[r2SCAN] half-Heusler MgPtSb(111), outermost layer Sb, subsurface Pt: WF = 4.7 eV
[r2SCAN] EuCuOSe(100) (P4/nmm, tetragonal), outermost layer EuCuOSe, subsurface EuCuOSe: WF = 4.5 eV
[r2SCAN] Sc9Ga3O2(10-10) (P-3m1, trigonal), outermost layer 2 Sc, subsurface ScGaO, 2 Sc and ScGaO: WF = 3.3 eV
[r2SCAN] Pd7Se2(001) (P21/c, monoclinic), outermost layer a half layer of Pd, subsurface Pd: WF = 5.0 eV
[r2SCAN] La6SnBi(001) (P4/mmm, tetragonal), outermost layer 2 La, subsurface LaSn: WF = 2.9 eV
[r2SCAN] CoB (cobalt monoboride) (Pnma, orthorhombic), (001) slab, outermost layer CoB, subsurface CoB: WF = 4.9 eV
[r2SCAN] CaAuSi (Imm2), (101) surface, ending in half a plane of Ca over Ca and 2 Si: WF = 2.3 eV
[r2SCAN] La2NiCuGe4(001) (Amm2, orthorhombic), outermost layer a half layer of Ge, subsurface Ge and La: WF = 5.1 eV
[r2SCAN] tetragonal chromium monoboride(001) (I41/amd, tetragonal), outermost layer Cr, subsurface B: WF = 4.1 eV [experiment: CrB (Cmcm): work function = 3.03 eV (298 K)]
[r2SCAN] MgGaN (P4/nmm), (001) surface, ending in Mg over N: WF = 2.6 eV
[r2SCAN+rVV10] Cr4GeTe8(111) (F-43m, cubic), outermost layer a half layer of Cr, subsurface 3 Te: WF = 4.9 eV
[r2SCAN] Co2HfGa(111) (Fm-3m, cubic), outermost layer a half layer of Co, subsurface Ga: WF = 4.2 eV